r²SCAN run on Hf2MoNi [P4/mmm] finished: reflectivity (450 nm) = 45 %, reflectivity (550 nm) = 53 %, reflectivity (633 nm) = 54 %, reflectivity (650 nm) = 55 %
r²SCAN run on BaIn4Ge2 [P42/mnm] finished: reflectivity (450 nm) = 73 %, reflectivity (550 nm) = 73 %, reflectivity (633 nm) = 75 %, reflectivity (650 nm) = 76 %
r²SCAN run on MgRh7 [Fm-3m] finished: reflectivity (450 nm) = 74 %, reflectivity (550 nm) = 82 %, reflectivity (633 nm) = 84 %, reflectivity (650 nm) = 84 %
r²SCAN run on MgInGa [P-62m] finished: reflectivity (450 nm) = 82 %, reflectivity (550 nm) = 83 %, reflectivity (633 nm) = 82 %, reflectivity (650 nm) = 82 %
r²SCAN run on La6CO2N3 [C2/m] finished: reflectivity (450 nm) = 18 %, reflectivity (550 nm) = 19 %, reflectivity (633 nm) = 16 %, reflectivity (650 nm) = 16 %
r²SCAN run on EuNi2As2 [I4/mmm] finished: reflectivity (450 nm) = 30 %, reflectivity (550 nm) = 53 %, reflectivity (633 nm) = 54 %, reflectivity (650 nm) = 54 %
r²SCAN run on ScZrAg2 [P4mm] finished: reflectivity (450 nm) = 56 %, reflectivity (550 nm) = 57 %, reflectivity (633 nm) = 56 %, reflectivity (650 nm) = 56 %
r²SCAN run on LaSc3Al8 [P3m1] finished: reflectivity (450 nm) = 59 %, reflectivity (550 nm) = 59 %, reflectivity (633 nm) = 60 %, reflectivity (650 nm) = 60 %
r²SCAN run on LiRuPdSi [F-43m] finished: reflectivity (450 nm) = 45 %, reflectivity (550 nm) = 50 %, reflectivity (633 nm) = 53 %, reflectivity (650 nm) = 55 %
r²SCAN run on LaIr2Al2 [P4/nmm] finished: reflectivity (450 nm) = 57 %, reflectivity (550 nm) = 52 %, reflectivity (633 nm) = 53 %, reflectivity (650 nm) = 54 %
r²SCAN run on ScNi2Zn [Fm-3m] finished: reflectivity (450 nm) = 52 %, reflectivity (550 nm) = 47 %, reflectivity (633 nm) = 54 %, reflectivity (650 nm) = 55 %
r²SCAN run on La2Cu3InGe4 [P-4m2] finished: reflectivity (450 nm) = 54 %, reflectivity (550 nm) = 54 %, reflectivity (633 nm) = 54 %, reflectivity (650 nm) = 54 %